Computed values

formula, case, method, remark, result
elementary step AlHCl2* + * → AlCl2* + H* on Ru(0001), -, harmonic transition-state theory on optB88-vdW//rev-vdW-DF2, the same calculation in rev-vdW-DF2 missed its lab check on barriers, "log10 k_f(200 °C) in s⁻¹ 12.7; log10 k_f(300 °C) in s⁻¹ 12.9; log10 k_f(400 °C) in s⁻¹ 13.0; lg(k_rev/s⁻¹) at 300 °C, site-normalised, unit coverages 13.1; log₁₀ of the surface reaction probability per collision from the gas phase at 300 °C 0.0"
H-terminated Si(111) (one H per surface Si atom), "reaction Si-H* + ZrCl4 → Si-ZrCl3* + HCl (ligand exchange on a hydrogen-ended surface), 1.15 nm² surface cell", rev-vdW-DF2//r2SCAN+rVV10, not checked against measurements, "energy barrier relative to the adsorbed reactants 1.91 eV; saddle-point energy relative to the reactant asymptote 1.51 eV; reverse activation energy relative to the adsorbed products 0.32 eV; overall barrier for reaction and desorption, taken as the largest uphill energy difference from any earlier to any later state 1.91 eV"
reaction TaNBr* → TaN* + Br* on N-terminated ε-TaN(10-11), -, r2SCAN+rVV10//rev-vdW-DF2, the same calculation in rev-vdW-DF2 missed its lab check, activation barrier relative to the adsorbed reactant 0.37 eV
"one Cu atom on free-standing monolayer 1T-HfSe2 with two Se vacancies, one in each face and as close as they can be", -, HSE06+rVV10 on r2SCAN+rVV10 geometries, the same calculation in r2SCAN+rVV10 missed its lab check; the empty opening is metastable, "E_sheet + E_free atom − E_sheet+atom at the most stable site 3.43 eV; saddle-point energy for passing through, measured from the free-atom limit -2.74 eV; relative energy of the deepest site (zero: adatom on pristine sheet) -1.00 eV; energy at the top of the pass-through path measured from the adatom state on the pristine monolayer -0.31 eV"